DFT results

Cu₂CdSiS₂Se₂ [C2], +0.75% shear strain between [100] and [010]
functional: HSE06 hybrid DFT
calculated energy gap: 1.9 eV

CoNi2Sb8 [P-1]
functional: AM05
calculated energy gap: 0.0 eV

hexagonal Laves phase Mn₂Co₃Ge, -0.5% biaxial strain in the (11-20) plane
functional: r2SCAN meta-GGA
calculated energy gap: 0.0 eV

Ba₃HfZr₂As₆ [C2/m], on the lattice of Ba3HfZr2P6
functional: BEEF-vdW
calculated energy gap: 0.0 eV